Simulation summary

At the HSE06+D3(BJ) level, an O dangling bond (backed by two Hf) with added H near the interface of amorphous HfO2 on monolayer MoS2 (1.2 Å into the amorphous HfO2 from interface 1) (remark: one site in one model; shallow levels aren't counted; a lower structure may be missing) shows a q (stable for all E_F in the 1L-MoS2 gap) of 0.00 e.
At the HSE06+D3(BJ) level, interstitial H near the interface of amorphous Al2O3 on monolayer MoS2 (2.4 Å into the amorphous Al2O3 from interface 1, bonded to 1 O at charge +1, bonded to 1 H at charge -1) (remark: one site in one model; shallow levels aren't counted; its depth differs with its charge) shows a q (stable for all E_F in the 1L-MoS2 gap) of 1 e.
At the HSE06+D3(BJ) level, an O dangling bond on a single Si with the O exchanged for F, near the interface of amorphous SiO2 deposited on monolayer MoS2 (1.5 Å into the amorphous SiO2 from interface 1) (remark: one site in one model; shallow levels aren't counted) shows a q (stable for all E_F in the 1L-MoS2 gap) of 0.00 e.